DFT results

According to PBEsol+DMFT at 600 K with a fixed double counting, paramagnetic, Co2CuAl3 (P4/mmm) (double counting: fixed, bands: pbesol, kelvin: 600) has a DMFT gap in the paramagnetic phase of 0.0 eV, a mass enhancement m*/m from DFT+DMFT of 1.41, a γ per formula unit (DMFT) of 8.3 mJ/(mol K²), a largest long-lived local moment along one axis in paramagnetic DMFT of 0.19 Bohr magnetons and a largest unscreened (instantaneous) local moment along one axis within DMFT of 1.32 Bohr magnetons. According to PBEsol+DMFT at 600 K with a fixed double counting, paramagnetic, V3Mn4Ga (Im-3m) (double counting: fixed, bands: pbesol, kelvin: 600) has a DMFT gap in the paramagnetic phase of 0.0 eV, a mass enhancement m*/m from DFT+DMFT of 1.62, a γ per formula unit (DMFT) of 39.8 mJ/(mol K²), a largest long-lived local moment along one axis in paramagnetic DMFT of 0.51 Bohr magnetons and a largest unscreened (instantaneous) local moment along one axis within DMFT of 1.97 Bohr magnetons.